Formula, Symmetry, Method, Result
Zr2Ir3Pt3, Pmmm, r²SCAN, resistivity times mean free path along worst axis 15.0 ×10⁻¹⁶ Ω m²
Ti2Zn3Ga, Pmm2, r²SCAN, resistivity times mean free path along worst axis 27.7 ×10⁻¹⁶ Ω m²
monoclinic Ca₃Fe₂Ni₄, C2/m, r²SCAN, resistivity times mean free path along worst axis 63.7 ×10⁻¹⁶ Ω m²
orthorhombic Mg₄NiSr, Pmma, r²SCAN, resistivity times mean free path along worst axis 22.5 ×10⁻¹⁶ Ω m²
orthorhombic AuC₂Ti₄, Cmcm, r²SCAN, resistivity times mean free path along worst axis 39.6 ×10⁻¹⁶ Ω m²
orthorhombic CuPtSr₂, Amm2, r²SCAN, resistivity times mean free path along worst axis 38.6 ×10⁻¹⁶ Ω m²
tetragonal GeLa₅S₄, I4/m, r²SCAN+rVV10, resistivity times mean free path along worst axis 20.3 ×10⁻¹⁶ Ω m²
SrPdTl2, Cmcm, r²SCAN, resistivity times mean free path along worst axis 19.5 ×10⁻¹⁶ Ω m²
hexagonal AlCaSc, P6₃/mmc, r²SCAN, resistivity times mean free path along worst axis 69.3 ×10⁻¹⁶ Ω m²
Zn2Ga3Al4, C2/m, r²SCAN, resistivity times mean free path along worst axis 7.10 ×10⁻¹⁶ Ω m²
tetragonal AlIr₂LaTi, I-4m2, r²SCAN, resistivity times mean free path along worst axis 24.3 ×10⁻¹⁶ Ω m²
tetragonal AuPdPtV, P4mm, r²SCAN, resistivity times mean free path along worst axis 27.3 ×10⁻¹⁶ Ω m²
orthorhombic KPdPu₂Se₄, Cmcm, r²SCAN+rVV10, resistivity times mean free path along worst axis 615 ×10⁻¹⁶ Ω m²; spin polarisation of current 17 %
MnNi3Al4, Pmmm, r²SCAN, resistivity times mean free path along worst axis 37.2 ×10⁻¹⁶ Ω m²
orthorhombic ErZn₃, Pnma, r²SCAN, resistivity times mean free path along worst axis 25.5 ×10⁻¹⁶ Ω m²
Mg3AgZn, Cmcm, r²SCAN, resistivity times mean free path along worst axis 11.4 ×10⁻¹⁶ Ω m²